Calculated properties

Task: estimate the DFT-r2SCAN result for LiMgAg3 (P21/m) (remark: −2.76 eV on another face).
Answer: r²SCAN adsorption energy difference ΔE_O − ΔE_OOH -3.78 eV